1. Sn8Rh3Ru (space group P422, No. 89): HSE (remark: doubtful) enthalpy of mixing ΔH_mix from the I4/mcm end members RuSn2 and RhSn2 -8.958 meV per atom